First-principles data

Compound; Space group; Method; Formation energy [eV/atom]
ordered Pt4NiZn0.5Hg0.5; I4/mmm, No. 139; vdW-DF2; 0.0